Relaxed structures from a DFT study of W on Si's site at the C core of the 90° Shockley partial in SiC (F-43m)

They can include metastable forms and reference structures, such as a clean host or a free molecule. Learned potentials proposed many of the starting structures, and made any amorphous part.

The defect in the dipole's cell (C288Si287W, charge -1, net moment 1 μB), relaxed in r2SCAN:
576
Lattice="15.0888 -15.1411 0.0158 16.9147 15.1411 -0.0209 0 0 12.3218" pbc="T T T"
C 8.439 -7.881 0.009
C 19.138 -7.868 0.007
Si 15.607 -7.256 0.007
Si 20.908 -7.25 0.006
C 15.647 -5.365 0.01
C 20.933 -5.38 0.016
Si 22.706 -4.784 0.031
Si 6.601 -4.692 0.007
Si 17.436 -4.731 0.011
C 27.864 -2.943 0.005
C 6.526 -2.801 0.003
C 12.196 -2.827 0.003
C 17.538 -2.846 0.014
Si 2.875 -2.193 0.006
Si 14.036 -2.201 0.008
Si 19.335 -2.208 0.012
C 2.617 -0.306 0.028
C 14.289 -0.319 0.01
C 19.544 -0.325 0.015
Si 16.088 0.319 0.004
Si 6.049 0.363 0.015
C 16.271 2.208 0.007
C 21.624 2.185 0.016
C 11.069 2.341 -0.004
Si 18.072 2.842 0.007
Si 23.47 2.768 0.046
Si 12.823 2.891 0.004
C 18.15 4.735 0.005
C 23.532 4.698 0.022
C 12.868 4.755 0.007
Si 25.341 5.325 -0.007
Si 14.63 5.371 0.004
Si 19.945 5.362 0.007
C 9.342 7.237 -0.002
C 14.64 7.246 0.003
C 19.964 7.26 0
Si 11.109 7.84 0.016
Si 16.402 7.885 -0.003
Si 21.754 7.894 0
C 11.092 9.697 0.039
C 16.368 9.771 -0.011
C 21.731 9.795 -0.009
Si 12.838 10.341 0.001
Si 18.129 10.41 -0.013
C 22.766 -2.912 0.052
Si 10.912 0.496 0.142
Si 24.531 -2.347 0.167
C 25.074 -0.56 0.661
Si 8.811 0.504 1.168
C 26.605 -0.523 1.342
C 9.411 -2.732 1.449
C 13.045 -12.939 1.534
Si 14.805 -12.298 1.542
C 14.734 -10.408 1.544
C 20.029 -10.366 1.531
Si 11.122 -9.81 1.544
Si 16.502 -9.772 1.546
C 11.127 -7.889 1.542
C 16.491 -7.885 1.547
C 21.777 -7.884 1.542
Si 12.928 -7.257 1.546
Si 18.262 -7.249 1.548
C 12.967 -5.355 1.549
C 7.55 -5.294 1.543
Si 9.368 -4.662 1.506
Si 11.339 -2.155 1.53
C 22.13 -0.379 1.533
Si 18.712 0.317 1.545
Si 30.18 0.306 1.501
C 3.257 2.23 1.53
C 13.644 2.212 1.546
C 8.445 2.317 1.468
Si 26.25 2.718 1.529
Si 15.422 2.844 1.549
Si 4.979 2.905 1.516
Si 10.198 2.942 1.528
C 15.494 4.731 1.545
C 26.234 4.664 1.529
C 10.219 4.79 1.54
Si 6.695 5.402 1.51
Si 11.991 5.37 1.545
Si 17.273 5.367 1.544
C 17.291 7.258 1.539
C 22.662 7.262 1.544
Si 13.753 7.861 1.544
Si 19.07 7.895 1.538
C 13.725 9.732 1.542
C 19.043 9.79 1.53
Si 15.469 10.39 1.53
Si 20.821 10.435 1.529
C 15.383 12.273 1.516
Si 17.115 12.93 1.517
C 16.897 14.82 1.514
Si 23.549 -7.298 1.553
Si 7.543 -7.23 1.552
C 23.549 -5.455 1.564
C 18.294 -5.369 1.551
Si 25.305 -4.861 1.619
Si 14.773 -4.732 1.551
Si 20.071 -4.749 1.554
C 20.149 -2.868 1.555
C 3.827 -2.809 1.55
C 14.877 -2.84 1.556
Si 26.984 -2.352 1.55
Si 21.923 -2.268 1.567
Si 16.693 -2.204 1.553
Si 5.611 -2.142 1.565
C 5.337 -0.255 1.612
C 11.754 -0.303 1.594
C 16.902 -0.317 1.557
Si 3.48 0.345 1.56
Si 13.498 0.322 1.567
C 24.356 2.104 1.618
C 18.934 2.208 1.554
Si 20.764 2.825 1.558
C 20.832 4.728 1.553
Si 22.644 5.339 1.562
C 11.994 7.23 1.553
C 25.288 -3.031 1.704
Si 23.898 0.208 1.845
C 9.09 -0.278 2.895
Si 27.427 0.249 2.933
Si 8.601 -2.104 3.022
C 29.302 -0.343 3.002
C 27.239 2.156 3.04
Si 29.026 2.814 3.046
Si 7.575 2.947 3.016
C 7.578 4.8 3.045
Si 14.479 12.909 3.046
C 15.712 -12.926 3.082
Si 17.46 -12.285 3.089
C 12.047 -10.424 3.081
C 17.393 -10.402 3.086
Si 13.83 -9.785 3.083
Si 19.147 -9.759 3.082
C 8.44 -7.882 3.089
C 13.823 -7.888 3.085
C 19.132 -7.887 3.086
Si 15.608 -7.257 3.087
Si 20.897 -7.272 3.084
Si 10.235 -7.233 3.079
C 15.648 -5.367 3.089
C 20.908 -5.416 3.092
C 10.257 -5.303 3.069
Si 22.676 -4.847 3.095
Si 12.082 -4.707 3.088
Si 17.435 -4.734 3.09
Si 6.653 -4.634 3.089
C 22.682 -3.022 3.096
C 27.872 -2.926 3.091
C 12.164 -2.808 3.101
C 17.536 -2.847 3.093
C 6.647 -2.666 3.089
Si 2.87 -2.195 3.084
Si 14.024 -2.195 3.1
Si 19.328 -2.219 3.093
C 2.628 -0.305 3.084
C 14.284 -0.312 3.127
C 19.533 -0.331 3.087
Si 0.825 0.323 3.065
Si 10.862 0.343 3.096
Si 16.087 0.322 3.109
Si 21.333 0.271 3.057
C 11.012 2.232 3.064
C 16.273 2.21 3.093
C 21.643 2.165 3.108
C 5.819 2.353 3.068
Si 12.788 2.845 3.081
Si 18.072 2.846 3.091
C 12.847 4.723 3.084
C 18.152 4.74 3.087
C 23.539 4.686 3.115
Si 25.346 5.327 3.074
Si 9.342 5.394 3.077
Si 14.619 5.354 3.084
Si 19.948 5.369 3.088
C 9.341 7.245 3.085
C 14.634 7.233 3.082
C 19.973 7.274 3.08
Si 11.115 7.83 3.099
Si 16.399 7.879 3.078
Si 21.768 7.914 3.079
C 11.106 9.676 3.12
C 16.367 9.765 3.07
C 21.762 9.837 3.07
Si 12.84 10.341 3.086
Si 18.127 10.408 3.068
C 18.033 12.296 3.058
Si 24.369 -2.357 3.239
Si 6.013 0.503 3.214
Si 23.523 2.755 3.161
C 23.847 -0.521 3.708
Si 8.104 0.51 4.251
C 22.316 -0.497 4.435
C 26.774 -0.389 4.506
C 13.036 -12.941 4.611
Si 14.804 -12.302 4.621
C 14.732 -10.41 4.625
C 20.027 -10.362 4.632
Si 11.147 -9.783 4.621
Si 16.501 -9.774 4.626
C 11.14 -7.873 4.619
C 16.489 -7.887 4.628
C 21.779 -7.88 4.625
Si 18.261 -7.252 4.626
Si 23.55 -7.286 4.64
Si 7.542 -7.229 4.63
Si 12.936 -7.25 4.624
C 12.974 -5.353 4.624
C 18.292 -5.374 4.631
C 23.552 -5.432 4.647
C 7.55 -5.298 4.628
Si 20.068 -4.762 4.631
Si 9.366 -4.663 4.622
Si 14.779 -4.731 4.629
C 20.144 -2.889 4.634
C 3.809 -2.827 4.619
C 14.889 -2.843 4.633
C 9.403 -2.735 4.62
Si 21.92 -2.325 4.621
Si 26.979 -2.284 4.606
Si 16.704 -2.204 4.635
Si 5.576 -2.142 4.626
C 16.935 -0.319 4.64
Si 3.418 0.337 4.644
Si 18.741 0.317 4.63
Si 30.161 0.305 4.56
C 3.25 2.231 4.62
C 13.63 2.215 4.629
C 18.939 2.209 4.631
C 8.434 2.32 4.552
Si 15.417 2.843 4.629
Si 20.767 2.825 4.63
Si 26.338 2.803 4.614
Si 4.974 2.911 4.62
Si 10.191 2.897 4.602
C 15.49 4.73 4.627
C 20.832 4.729 4.628
C 26.277 4.712 4.609
C 10.214 4.761 4.612
Si 22.641 5.349 4.634
Si 6.697 5.401 4.596
Si 11.987 5.355 4.626
Si 17.27 5.366 4.625
C 11.996 7.213 4.631
C 17.289 7.256 4.62
C 22.661 7.268 4.62
Si 13.754 7.854 4.623
Si 19.067 7.892 4.618
C 13.73 9.724 4.617
C 19.038 9.785 4.609
Si 15.471 10.391 4.608
Si 20.815 10.428 4.608
C 15.385 12.279 4.592
Si 17.118 12.931 4.595
C 16.898 14.823 4.579
Si 25.315 -4.843 4.665
C 25.297 -2.993 4.701
Si 11.296 -2.157 4.656
C 5.163 -0.28 4.681
C 11.57 -0.272 4.702
Si 13.431 0.335 4.661
C 24.557 2.141 4.704
Si 25.025 0.248 4.875
C 7.824 -0.283 5.962
C 10.274 -5.327 6.149
C 27.87 -2.935 6.139
Si 8.32 -2.137 6.093
C 19.644 -0.333 6.128
C 29.373 -0.345 6.114
Si 21.522 0.269 6.088
Si 27.577 0.254 6.057
C 21.684 2.17 6.142
C 27.264 2.153 6.146
C 5.87 2.258 6.145
Si 29.038 2.825 6.144
Si 7.584 2.934 6.104
C 7.576 4.79 6.131
Si 12.841 10.339 6.15
Si 18.13 10.411 6.149
C 18.036 12.3 6.141
Si 14.484 12.902 6.128
C 15.705 -12.926 6.166
Si 17.453 -12.284 6.171
C 12.052 -10.416 6.164
C 17.393 -10.396 6.168
Si 13.833 -9.78 6.167
Si 19.146 -9.74 6.165
C 8.442 -7.877 6.17
C 13.825 -7.883 6.167
C 19.139 -7.866 6.167
Si 15.61 -7.253 6.169
Si 10.242 -7.24 6.16
Si 20.909 -7.249 6.166
C 15.651 -5.363 6.171
C 20.935 -5.377 6.174
Si 22.709 -4.782 6.188
Si 6.601 -4.691 6.168
Si 12.094 -4.716 6.164
Si 17.441 -4.73 6.172
C 22.768 -2.898 6.19
C 6.526 -2.8 6.165
C 12.198 -2.825 6.166
C 17.55 -2.842 6.175
Si 2.876 -2.192 6.168
Si 14.04 -2.199 6.173
Si 19.354 -2.215 6.172
C 2.617 -0.306 6.191
C 14.295 -0.317 6.176
Si 0.81 0.322 6.162
Si 16.098 0.321 6.172
Si 6.049 0.363 6.177
C 16.273 2.21 6.17
C 11.067 2.341 6.158
Si 18.075 2.843 6.169
Si 23.539 2.775 6.186
Si 12.821 2.891 6.167
C 18.149 4.735 6.166
C 23.543 4.699 6.167
C 12.867 4.755 6.169
Si 25.35 5.334 6.152
Si 9.343 5.384 6.152
Si 14.629 5.371 6.167
Si 19.945 5.36 6.166
C 9.341 7.237 6.162
C 14.64 7.246 6.165
C 19.964 7.26 6.159
Si 11.114 7.828 6.168
Si 16.402 7.886 6.16
Si 21.752 7.898 6.158
C 11.103 9.676 6.177
C 16.368 9.771 6.152
C 21.73 9.798 6.15
Si 24.548 -2.342 6.279
Si 10.91 0.497 6.305
C 25.092 -0.52 6.618
Si 8.81 0.504 7.33
C 26.603 -0.519 7.431
C 9.412 -2.731 7.61
C 8.445 2.318 7.629
C 13.044 -12.939 7.7
Si 14.805 -12.298 7.707
C 14.735 -10.407 7.707
C 20.029 -10.364 7.693
Si 11.127 -9.807 7.706
Si 16.503 -9.77 7.708
C 11.131 -7.886 7.704
C 16.495 -7.882 7.708
C 21.776 -7.878 7.704
Si 12.931 -7.255 7.708
Si 23.546 -7.29 7.717
Si 7.544 -7.226 7.712
Si 18.267 -7.244 7.709
C 12.971 -5.353 7.71
C 18.304 -5.362 7.712
C 23.547 -5.441 7.727
C 7.551 -5.292 7.704
Si 25.318 -4.889 7.744
Si 9.369 -4.66 7.668
Si 14.779 -4.729 7.713
Si 20.083 -4.737 7.716
C 20.178 -2.854 7.717
C 3.826 -2.809 7.713
C 14.888 -2.837 7.718
Si 26.989 -2.351 7.679
Si 11.341 -2.153 7.691
Si 16.712 -2.202 7.716
Si 21.962 -2.241 7.731
Si 5.611 -2.141 7.727
C 22.211 -0.352 7.699
C 16.95 -0.316 7.707
Si 3.478 0.346 7.723
Si 13.499 0.324 7.728
Si 18.789 0.311 7.696
Si 30.168 0.305 7.668
C 3.257 2.231 7.693
C 13.644 2.214 7.708
C 18.956 2.203 7.7
Si 26.261 2.726 7.692
Si 15.423 2.846 7.71
Si 20.787 2.809 7.702
Si 4.979 2.907 7.678
Si 10.197 2.943 7.69
C 15.494 4.733 7.707
C 20.841 4.719 7.7
C 26.242 4.669 7.687
C 10.218 4.791 7.703
Si 6.695 5.406 7.672
Si 11.99 5.372 7.708
Si 17.273 5.368 7.705
Si 22.646 5.35 7.705
C 11.993 7.231 7.714
C 17.291 7.259 7.701
C 22.663 7.269 7.696
Si 13.751 7.864 7.704
Si 19.07 7.895 7.698
C 13.721 9.737 7.699
C 19.042 9.79 7.692
Si 15.466 10.392 7.691
Si 20.821 10.436 7.691
C 15.378 12.276 7.675
Si 17.111 12.931 7.679
C 16.888 14.821 7.674
C 25.318 -3.079 7.774
C 5.336 -0.254 7.774
C 11.755 -0.302 7.755
Si 24.003 0.261 7.837
C 24.371 2.137 7.761
C 9.09 -0.277 9.056
Si 27.359 0.228 9.145
C 15.71 -12.926 9.246
C 12.041 -10.431 9.243
C 17.394 -10.398 9.248
Si 13.826 -9.788 9.246
Si 19.15 -9.753 9.244
C 8.442 -7.879 9.249
C 13.823 -7.89 9.246
C 19.138 -7.878 9.248
Si 15.61 -7.256 9.248
Si 20.904 -7.256 9.248
Si 10.236 -7.231 9.241
C 10.259 -5.301 9.23
Si 12.084 -4.705 9.249
C 27.858 -2.922 9.243
Si 2.867 -2.195 9.246
Si 8.602 -2.104 9.183
C 2.622 -0.305 9.246
C 29.277 -0.344 9.163
Si 0.817 0.322 9.229
C 27.216 2.14 9.21
C 11.012 2.233 9.225
C 16.281 2.21 9.247
C 5.819 2.354 9.23
Si 12.788 2.848 9.242
Si 18.083 2.84 9.244
Si 29.01 2.802 9.215
Si 7.575 2.949 9.178
C 12.847 4.727 9.247
C 18.157 4.736 9.242
C 7.578 4.802 9.206
Si 25.346 5.331 9.234
Si 9.342 5.398 9.237
Si 14.619 5.357 9.246
Si 19.954 5.363 9.242
C 9.34 7.249 9.246
C 14.632 7.237 9.244
C 19.976 7.27 9.237
Si 16.397 7.881 9.24
Si 21.77 7.912 9.238
C 16.363 9.768 9.232
C 21.763 9.836 9.231
Si 12.833 10.348 9.243
Si 18.125 10.408 9.23
C 18.028 12.296 9.22
Si 14.467 12.913 9.206
Si 17.459 -12.284 9.252
C 15.654 -5.365 9.25
C 20.922 -5.391 9.256
Si 22.688 -4.801 9.267
Si 17.444 -4.728 9.253
Si 6.653 -4.634 9.25
C 22.731 -2.947 9.274
C 12.168 -2.807 9.261
C 17.555 -2.842 9.255
C 6.647 -2.666 9.25
Si 24.491 -2.432 9.3
Si 14.029 -2.193 9.258
Si 19.359 -2.208 9.263
C 24.514 -0.624 9.325
C 14.295 -0.311 9.279
C 19.592 -0.326 9.253
Si 10.862 0.344 9.256
Si 16.106 0.321 9.258
Si 21.435 0.287 9.296
C 21.645 2.187 9.264
Si 23.484 2.809 9.288
C 23.532 4.719 9.253
Si 11.112 7.836 9.261
C 11.099 9.683 9.278
Si 6.013 0.504 9.375
Si 8.104 0.511 10.412
C 26.78 -0.436 10.745
Si 30.135 0.298 10.729
C 8.435 2.321 10.712
C 16.886 14.823 10.741
C 13.025 -12.945 10.775
Si 14.796 -12.305 10.784
C 14.729 -10.412 10.786
C 20.028 -10.36 10.793
Si 11.134 -9.793 10.783
Si 16.5 -9.773 10.788
C 11.137 -7.878 10.779
C 16.491 -7.885 10.789
C 21.78 -7.876 10.786
Si 12.933 -7.253 10.785
Si 23.549 -7.279 10.8
Si 7.543 -7.23 10.791
Si 18.264 -7.245 10.789
C 12.974 -5.355 10.784
C 18.301 -5.365 10.794
C 23.55 -5.426 10.811
C 7.55 -5.298 10.789
Si 25.311 -4.837 10.839
Si 9.366 -4.664 10.782
Si 14.779 -4.732 10.789
Si 20.08 -4.738 10.798
C 20.176 -2.863 10.806
C 3.809 -2.828 10.779
C 14.889 -2.843 10.791
C 9.404 -2.735 10.78
Si 26.99 -2.283 10.792
Si 11.297 -2.157 10.815
Si 16.706 -2.204 10.792
Si 21.967 -2.229 10.827
Si 5.575 -2.143 10.787
C 22.216 -0.382 10.843
C 5.163 -0.28 10.841
C 16.934 -0.319 10.792
Si 3.417 0.337 10.804
Si 13.435 0.335 10.814
Si 18.742 0.314 10.79
C 3.251 2.231 10.781
C 13.633 2.215 10.787
C 18.938 2.208 10.789
C 24.431 2.229 10.818
Si 15.421 2.842 10.785
Si 20.759 2.83 10.796
Si 26.289 2.767 10.771
Si 4.975 2.913 10.781
Si 10.192 2.898 10.762
C 15.493 4.729 10.785
C 20.832 4.732 10.788
C 26.262 4.699 10.771
C 10.215 4.763 10.772
Si 6.697 5.404 10.757
Si 11.985 5.362 10.788
Si 17.274 5.364 10.783
Si 22.64 5.35 10.795
C 11.991 7.224 10.797
C 17.29 7.254 10.779
C 22.661 7.269 10.783
Si 13.751 7.859 10.784
Si 19.069 7.889 10.777
C 13.722 9.73 10.78
C 19.038 9.782 10.769
Si 15.464 10.394 10.77
Si 20.815 10.425 10.769
C 15.373 12.281 10.755
Si 17.109 12.932 10.757
C 25.299 -2.987 10.876
C 11.573 -0.272 10.859
W 24.599 0.176 10.978
C 7.824 -0.283 12.122
Si 27.53 0.24 12.241
C 15.704 -12.927 12.325
Si 17.452 -12.284 12.33
C 12.044 -10.422 12.325
C 17.392 -10.397 12.328
Si 13.827 -9.784 12.327
Si 19.145 -9.74 12.325
C 13.821 -7.887 12.327
Si 10.238 -7.244 12.32
C 10.272 -5.329 12.31
Si 12.091 -4.718 12.324
Si 8.32 -2.137 12.253
C 29.362 -0.344 12.294
Si 0.809 0.32 12.319
Si 21.384 0.285 12.31
C 27.235 2.146 12.308
C 5.871 2.258 12.305
Si 29.018 2.816 12.303
Si 7.585 2.934 12.264
C 7.577 4.79 12.291
Si 9.344 5.384 12.311
C 18.035 12.299 12.3
Si 14.476 12.905 12.301
